Computed values

Formula, Symmetry, Case, Theory, Remark, Result, expt.
matlockite-type BaFI, P4/nmm, "Br substituting for I, 1 in 8", SevenNet-l3i5+D3(BJ) (machine-learned potential), -, ΔE_sub -0.47 eV, -
ZnIn2S4, I4_1/amd, "neutral Zn on the In site (Zn_{In}), 28-atom host supercell", LAK, -, total spin moment per cell 1 μB; maximum atom-resolved spin moment 0.090 μB, -
CdSnO3(001) slab, C2/m, 21.6 Å thick film, PBEsol, -, VBM depth below vacuum 7.29 eV, -
K2Na2H4SeS3, Cm, -, PET-OMat-S+D3(BJ) (machine-learned potential), -, formation energy per atom -0.78 eV/atom, -
SnGe, F-43m, -, PBE, -, average volume per atom 30.0 A^3/atom, -
LuReNiAl(110) slab, F-43m, 8.9 Å thick film, PET-OMat-S (machine-learned potential), -, specific surface energy 0.89 J/m2, -
α-LiAlO2(11-20) slab, R-3m, 5.6 Å thick film, PBEsol, -, EA 2.44 eV, -
spinel CdCr2Se4, Fd-3m, "neutral Cd vacancy, 28-atom cell, from the pure elements", PBEsol, -, formation energy 1.60 eV, -
BeCl2, P-3m1, "atomically thin sheet, layer count 3", optB88-vdW, -, EA 1.95 eV, -
AlGa3PBi2Sb, Cm, -, HSE06, doubtful: it includes the strain energy of another functional's geometry, ΔH_mix relative to Ga4PBi2Sb (I-42m) and Al4PBi2Sb (I-42m) 2.024 meV/atom, -
PbSiAs2, R3m, "atomically thin sheet, layer count 1", LDA, doubtful, VBM depth below vacuum 4.08 eV, -
GaAlO3, R32, "neutral Ga vacancy (V_{Ga}), 40-atom host supercell", PBE+D3, -, total spin moment per cell 3 μB; maximum atom-resolved spin moment 0.514 μB, -
SrCaRu2O6, I-42m, -, LDA, doubtful: it includes the strain energy of another functional's geometry, ΔH_mix relative to SrRuO3 (I4/mcm) and CaRuO3 (I4/mcm) 4.063 meV/atom, -
In3As2Sb(100) slab, I-4m2, 6.6 Å thick film, r2SCAN, -, VBM depth below vacuum 4.89 eV, -
MnSb, P63/mmc, -, PBEsol, -, a 3.988 angstrom; unit-cell parameter c 5.465 angstrom; ρ_calc 7.795 g/cm^3; average nearest-neighbor distance ⟨dNN⟩ 2.678 angstrom; minimum nearest-neighbour distance 2.678 angstrom, "a = 4.12, c = 5.784 Å (NiAs type), density = 6.9 g/cm³ (hexagonal, 298 K)"
PtNiGeSi(100) slab, Pmn2_1, 5.3 Å thick film, PBEsol, -, work function φ 4.66 eV, -
Ta2NbCN2, Amm2, -, PET-OMAD-S (machine-learned potential), -, formation energy per atom -0.99 eV/atom, -
MgGeN2, P3m1, "(11-20) surface, 9.7 Å film", PET-OMat-S (machine-learned potential), -, specific surface energy 1.05 J/m2, -
α-KBH4(110) slab, F-43m, 9.4 Å thick film, r2SCAN, -, VBM depth below vacuum 6.82 eV, -
Be3ZnSTeSe2(010) slab, Cm, 3.8 Å thick film, r²SCAN+D4, -, EA 3.49 eV, -
MgAg(110) slab, Pm-3m, 9.1 Å thick film, revPBE, -, work function φ 3.61 eV, -
Bi4S3Te3, C2/m, "atomically thin sheet, layer count 1", r²SCAN+D4, doubtful: it includes the strain energy of another functional's geometry, formation energy per atom -0.31 eV/atom, -
Ni4MnCu3, I4/mmm, "Pd substitutional on Cu (Pd_{Cu}) (next to 4 Cu and 8 Ni), 8.33% Pd-doped", PBEsol, -, total spin moment per cell 19.91 μB; maximum atom-resolved spin moment 3.319 μB, -
Heusler Ni2ZnGe, -, "neutral Ni on the Zn site (Ni_{Zn}), 32-atom host supercell", PBEsol, -, density of states within about 0.4 eV of the Fermi energy 0.530 states/eV per atom, -